Simulation summary

1. 2H-tantalum diselenide (No. 194): r²SCAN+rVV10 per-atom electron population of the occupied Ta(5d) states 3.9, per-atom electron population of the occupied Se(4p) states 4.3, VBM-referenced center of mass of the occupied Se 4p partial DOS -3.04 eV
2. BeAm2Si2O7 (P-421m): r²SCAN net magnetization 1.2 μB/atom
3. palladium gallium bromide PdGa2Br8 (No. 12): r²SCAN+rVV10 Bader partial charge averaged over Pd sites 0.50 e, Bader partial charge averaged over Ga sites 1.39 e, Bader partial charge averaged over Br sites -0.41 e
4. Y8Si3AsTe4 (R-3m): r²SCAN+rVV10 formation energy from the elements -1.4 eV atom⁻¹
5. manganese carbide Mn5C2 (No. 15): r²SCAN reflectance (λ = 450 nm) 48 %, reflectance (λ = 550 nm) 52 %, reflectance (λ = 633 nm) 53 %, reflectance (λ = 650 nm) 54 %
6. C14 Laves phase UNi2: r²SCAN stiffness coefficient c11 237 GPa, stiffness coefficient c12 108 GPa, stiffness coefficient c13 100 GPa, stiffness coefficient c33 235 GPa, stiffness coefficient c44 50.4 GPa
7. Fe2NiPd intermetallic (No. 123): r²SCAN formation energy from the elements -0.1 eV atom⁻¹
8. YNi2As2 (I4/mmm): r²SCAN Vzz at the Y nucleus -1.40 ×10²¹ V/m², EFG asymmetry (Y) 0.00, Vzz at the Ni nucleus 1.49 ×10²¹ V/m², EFG asymmetry (Ni) 0.00, absolute value of the nuclear quadrupole coupling constant of nickel 5.83 MHz, maximum nickel nuclear quadrupole resonance (NQR) frequency 2.92 MHz
9. RbZn2(BO3)Br2 (No. 155): r²SCAN average electron effective mass 0.45 m_e
10. La3MgAl8 intermetallic (No. 160): r²SCAN bare conduction-electron plasma energy Ep 2.65 eV, unscreened plasma energy (minimum over polarisation directions) 2.54 eV, energy of the lowest-lying plasmon 13.27 eV, Q_LSP (−ε′/ε″) at 633 nm 0.32, αs (opaque sample) 32 %, light transmittance τv of a 10 nm layer 15 %
11. Zr4NS (I41md): r²SCAN plasma frequency ωp 3.35 eV, square root of the mean-square Fermi velocity 3.81 ×10⁵ m/s, ρ0λ product 17.8 ×10⁻¹⁶ Ω m², minimum plasma energy ħω_p 2.78 eV, largest principal value of ωp 4.27 eV, ρλ product along the best axis 11.3 ×10⁻¹⁶ Ω m²
12. calcium tin iridium oxide CaSnIrO6 (No. 163): r²SCAN bulk modulus 106 GPa